Computed values

| Crystal | Symmetry | Method | Result |
|---|---|---|---|
| Li2Sn(OH)6·2H2O | P21/c | DFT (r2SCAN) | distance to the next valence band 0.00 eV |
| SrPdPt4 | P-6m2 | DFT (r2SCAN) | states at Fermi level with spin-orbit coupling 0.55 per eV per atom |
| CaNiCuAs2 | I-4m2 | DFT (r2SCAN) | interband ε2 (3 eV) 8.0; interband ε2 (5 eV) 7.1 |
| YbTaRu2 | P4/mmm | DFT (r2SCAN) | plasma frequency 4.25 eV; rms Fermi velocity 3.19 ×10⁵ m/s; resistivity times mean free path 14.4 ×10⁻¹⁶ Ω m²; lowest plasma frequency 3.65 eV; highest plasma frequency 4.53 eV; resistivity times mean free path along best axis 13.2 ×10⁻¹⁶ Ω m² |